We ran PBE0-D4//rev-vdW-DF2 on solid Ti(C13H14)(OMe)(Me) (C13H14 has SMILES CC(C)(c1ccc[cH-]1)c1ccc[cH-]1) (molecular crystal, space group P21/c, 4 formula units per primitive cell, hypothetical packing copied from the Zr analogue) (remark: the same calculation in rev-vdW-DF2 missed its lab check on differences between like compounds) and found that its static-lattice sublimation energy is 94.2 kJ/mol, its ΔH_subl at 298 K (est., static energy less 2RT) is 89.2 kJ/mol and its D4 dispersion correction to the static sublimation energy is 100.3 kJ/mol.

We ran r²SCAN+rVV10//rev-vdW-DF2 on the sublimation 1/2 Cu2(C12H30N5Si2)2(s) → CuC12H30N5Si2(g) (C12H30N5Si2 has SMILES CN(C)C(=N[Si](C)(C)C)N=C([N-][Si](C)(C)C)N(C)C) (crystalline molecular solid, C2/c symmetry, primitive-cell Z = 2) (remark: the same calculation in rev-vdW-DF2 missed its lab check on differences between like compounds) and found that its static-lattice sublimation energy is 236.8 kJ/mol and its ΔH_subl at 298 K (est., static energy less 2RT) is 231.8 kJ/mol.